Calculated properties

Compound  Case  Method  Remark  Base-10 logarithm of the TiN(100)-to-SiO2 uptake rate ratio at 150 °C  Base-10 logarithm of the TiN(100)-to-SiO2 uptake rate ratio at 250 °C  Base-10 logarithm of the TiN(100)-to-SiO2 uptake rate ratio at 350 °C
bare TiN(100) surface versus an amorphous SiO2 surface with 4.1 OH per nm²  initial uptake of HfI4 with no inhibitor, P_prec = 10 Pa  transition-state theory on optB88-vdW//r2SCAN+rVV10 (no better than guessing on published processes)  r2SCAN+rVV10 missed its lab check on sticking probabilities; first steps on ideal surfaces, not a film's selectivity; one patch of a glass that a learned potential made; the reference surface relaxed to a lower form; the slab has a lower form; this approach missed its lab check on selectivity; uptake on TiN(100) may be too high  0.0  0.0  0.0